First-principles data

| crystal | symmetry | system | method | remark | result |
|---|---|---|---|---|---|
| TaMoCo2 | Cmmm | +3.6% shear strain between [001] and [100] | DFT (PBEsol) | without LO-TO splitting | maximum zone-center phonon frequency (no LO-TO splitting) 265 cm-1 |
| ScAlP$_2$ | P3m1 | - | DFT-LDA | - | orientationally averaged electronic relative permittivity ε$_r$,∞ 9.197; polarization-averaged long-wavelength refractive index 3.033; minimum optical phonon frequency ω$_{min}$ at the Γ point (imaginary modes negative) 69.19 cm-1 |
| CdZnSSe | R3m | - | PET-MAD-S 1.6 (machine-learned potential) | - | volume per atom 24.0 Å³/atom |
| Zr$_2$CN | P4mm | - | PET-OMAD-S (machine-learned potential) | - | E$_{form}$ -1.50 eV per atom |
| ZrNb2N3 | Immm | -2% biaxial strain in the (001) plane | PET-MAD-S 1.6 (machine-learned potential) | - | E$_{strain}$ 11.53 meV atom⁻¹; average of the two in-plane principal stresses (tension taken as positive) -8.537 GPa |
| Ru$_2$PtNi | P-6m2 | - | vdW-DF2 | - | calculated E$_g$ 0.00 eV |
| LuY | R-3m | - | SevenNet-l3i5 (machine-learned potential) | - | E$_{form}$ 0.02 eV per atom |
| AuIn | P4/mmm | +2% uniaxial strain along [001] | DFT (PBE) | - | lattice parameter along the a axis 3.760 Å; unit-cell parameter c 3.039 Å; crystallographic density D$_x$ 12.05 g/cc; mean nearest-neighbour (NN) spacing 3.039 Å; minimum first-shell coordination distance d$_{min}$ of In 3.039 Å; longest In–X distance (X = first-shell neighbor) 3.062 Å |
| CoMo$_2$ | Fmmm | - | DFT (PBEsol) | - | crystallographic density D$_x$ 10.30 g/cc; mean nearest-neighbour (NN) spacing 2.529 Å; lattice parameter along the a axis 3.528 Å; b-axis length 3.882 Å; unit-cell parameter c 11.81 Å; average Co-site bond length (8 nearest neighbors) 2.576 Å |
| RuCoAl$_2$ | P4/mmm | - | DFT (PBEsol) | - | bulk elastic modulus 204 GPa |
| InGaSSe | P-6m2 | - | PBE+D3(BJ) | - | bulk elastic modulus 31 GPa |
| CsPbF3 | Pm-3m | on the lattice of CsCaF3 | DFT (PBE) | - | electron band mass 0.35 m_0 |
| In$_3$GaSe$_2$S$_2$ | P3m1 | +4.5% (0001) biaxial strain | PBE+D3(BJ) | - | strain perpendicular to the (0001) plane -4.089 % |
| SnGe | I-4m2 | - | LAK | - | volume per atom 30.9 Å³/atom |
| Pb$_3$Ti$_2$SiO$_9$ | P4/mmm | - | HSE06 hybrid DFT | - | calculated E$_g$ 2.26 eV |
| LaSbN$_2$I$_2$ | Pmm2 | at p = 1 GPa | PBE+D3(BJ) | doubtful | density of states within about 0.2 eV of the Fermi energy 0.266 states/eV per atom |
| MnCo$_7$ | P4/mmm | uniaxial strain ∥ [100]: +4.5%, transverse dimensions constant | DFT (PBEsol) | doubtful | largest local magnetic moment (spin contribution) 2.438 Bohr magnetons; E$_{strain}$ 15.04 meV atom⁻¹ |
| Cs$_2$ClI | R-3m | - | DFT-LDA | - | static dielectric constant κ 5.4 |
| BaCaYBiO6 | F-43m | - | DFT-LDA | doubtful: it includes the strain energy of another functional's geometry | E$_{form}$ -2.66 eV per atom |
| HfSSe | - | atomically thin sheet, in-plane ε$_{xx}$ = ε$_{yy}$ = -1% | DFT (PBEsol) | - | electron affinity (EA) 5.17 eV |
| Ga$_3$Nb$_3$N$_8$ | Pm | +2% (100) biaxial strain | DFT (PBE) | - | calculated min. direct gap 2.032 eV |
| CuAu-type InGaP$_2$ | - | +3% (001) biaxial strain | DFT (PBE) | doubtful | static dielectric constant κ 15.8 |
| InGa$_2$P$_3$ | P3m1 | +1% (0001) biaxial strain | DFT (PBEsol) | - | strain perpendicular to the (0001) plane -0.498 % |
| Fe$_2$Ni | I4/mmm | - | DFT (PBEsol) | - | volume per atom 10.9 Å³/atom |